According to r2SCAN, the Mn2SiGe (001) surface in P21, monoclinic (13.8 Å thick) has a magnetic moment per atom of 1.23 μB/atom. At the SevenNet-0 (machine-learned potential) level, SnSi2Ge3 in Imm2 shows a V/N of 24.1 Å³ per atom. At the PBE level, the (11-20) surface of CoAuSi4 in R-3m (3.9 Å film) shows a surface energy γ of 1.09 J/m2. According to PBEsol, the Ge5Sn (11-20) surface in P3m1, trigonal (slab thickness 8.2 Å, H-passivated) has a surface formation energy with respect to the bulk and H2 molecules of 0.347 J/m2. According to r2SCAN, the AuScSi (11-20) surface in P-6m2, hexagonal (4.2 Å thick) has a surface energy γ of 1.55 J/m2. According to revPBE, an atomically thin sheet of BiSbSTe2 has an E_vac − E_VBM of 4.40 eV. According to PBE, Ca on the Y site (Ca_{Y}) (site 2 of 2) in ScLuY2O6 in R3, rhombohedral (1 out of 8) has a net magnetic moment of the simulation cell (spin only) of 1 μ_B and a largest atomic spin magnetic moment of 0.062 μ_B. At the PBEsol level, Sc2ZrAs2Se2 in Pmmm (under +4.5% of biaxial strain in the (010) plane ({001} on the underlying tetragonal axes)) shows a N(E) within ~0.4 eV of E_F of 0.415 states/eV per atom.